We ran DFT-r2SCAN on Cu<sub>3</sub>Sn<sub>4</sub>O<sub>12</sub> (No. 204) and found that its density of states at the Fermi energy is 0.60 per eV per atom.

We ran DFT-r2SCAN on TiPdGe (Pnma) and found that its density of states at the Fermi energy is 0.11 per eV per atom.

We ran DFT-r2SCAN on K<sub>5</sub>Cd<sub>3</sub>F<sub>12</sub> (No. 189) and found that its density of states at the Fermi energy is 0.53 per eV per atom.

We ran DFT-r2SCAN on Sc<sub>4</sub>MoAl<sub>3</sub> (No. 139) and found that its density of states at the Fermi energy is 0.39 per eV per atom.